| compound | case | functional | remark | result |
|---|---|---|---|---|
| hydroxylated alpha-phase Al2O3 (0001) with 15.3 × 10¹⁴ bridging OH groups per cm² | Al atom (in C4H10Al; bonded to 2 C, and to 2 O of the surface) of the adsorbed product of the step O-H* + AlEt3 → O-AlEt2* + C2H6, 0.73 nm⁻² coverage | r²SCAN ΔSCF on r²SCAN+rVV10 geometries | its lab check passed, but had no case like this; its calibration, in a metal, may not carry over; the product may have lower forms | core-level Al 2p3/2 binding energy (from the vacuum level of the adsorbate-free surface, calibrated to one measured line) 77.04 eV |
| bare RuAl(110) surface | surface Al atom (bonded to 6 Ru and 3 Al, and to F and C of the adsorbate; 0.1 Å above the adsorbate-free surface's top heavy atom) beside reacted CF (split into C (on Al and Ru) and F (on Al and Ru)), 1.00 nm⁻² coverage | RPBE ΔSCF on r²SCAN+rVV10 geometries | its lab check passed, but had no case like this; its calibration, in a metal, may not carry over; other products may be lower | core-level Al 2p3/2 binding energy (from the Fermi level, calibrated to one measured line) 72.83 eV |
| bare NiAl(110) surface | surface Al atom (bonded to 6 Ni and 4 Al, and to F of the adsorbate; 0.1 Å above the adsorbate-free surface's top heavy atom; one of 2 alike) beside reacted F2 (split into 2 × F (on Al)), 1.08 nm⁻² coverage | RPBE ΔSCF on r²SCAN+rVV10 geometries | its lab check passed, but had no case like this; its calibration, in a metal, may not carry over; other products may be lower | core-level Al 2p3/2 binding energy (from the Fermi level, calibrated to one measured line) 72.97 eV |
| bare AlN(10-10) surface | surface Al atom (bonded to 3 N, and to O of the adsorbate; 0.1 Å above the adsorbate-free surface's top heavy atom) beside intact adsorbed acetylacetone (enol), 1.08 nm⁻² coverage | HSE06 ΔSCF on r²SCAN+rVV10 geometries | its lab check passed, but had no case like this; its calibration, in a metal, may not carry over; at best metastable, as a reacted form is lower | core-level Al 2p3/2 binding energy (from the vacuum level of the adsorbate-free surface, calibrated to one measured line) 78.34 eV |
| clean (111) surface of aluminum | surface Al atom (bonded to 8 Al, and to O of the adsorbate; 0.3 Å above the adsorbate-free surface's top heavy atom; one of 2 alike) beside intact adsorbed acetic acid, 0.91 nm⁻² coverage | RPBE ΔSCF on r²SCAN+rVV10 geometries | its lab check passed, but had no case like this | core-level Al 2p3/2 binding energy (from the Fermi level, calibrated to one measured line) 72.92 eV; core-level Al 2p3/2 binding-energy shift (relative to the substrate's own line) 0.27 eV |
| clean (111) surface of rhodium | Al atom (in CH3AlCl; bonded to C and Cl, and to 3 Rh of the surface) of reacted AlMe2Cl (split into CH3AlCl (on Rh) and CH3 (on Rh)), 1.01 nm⁻² coverage | PBEsol ΔSCF on r²SCAN+rVV10 geometries | its lab check passed, but had no case like this; its calibration, in a metal, may not carry over; other products may be lower | core-level Al 2p3/2 binding energy (from the Fermi level, calibrated to one measured line) 72.60 eV |
| clean C54-TiSi2(001) | Al atom (in AlCl3; bonded to 3 Cl, and to 2 Si and 2 Ti of the surface) of reacted AlCl3 (inserted into a surface bond), 0.64 nm⁻² coverage | PBEsol ΔSCF on r²SCAN+rVV10 geometries | its lab check passed, but had no case like this; the thin slab distorts; the surface is metastable, as it has a lower form; its calibration, in a metal, may not carry over; other products may be lower | core-level Al 2p3/2 binding energy (from the Fermi level, calibrated to one measured line) 74.30 eV |
| hydroxylated α-cristobalite SiO2(101) (single silanols, 4.9 OH/nm²) | Al atom (in C4H9AlO; bonded to O and C, and to 2 O of the surface) of the adsorbed product of the step O-AlMe(OiPr)* + H → O-AlMe(OCMe2)* + H2 (earlier: AlMe2(OiPr) monomer binds at O-H and loses Me as CH4), 0.61 nm⁻² coverage | r²SCAN ΔSCF on r²SCAN+rVV10 geometries | its lab check passed, but had no case like this; its calibration, in a metal, may not carry over; the product may have lower forms | core-level Al 2p3/2 binding energy (from the vacuum level of the adsorbate-free surface, calibrated to one measured line) 79.53 eV |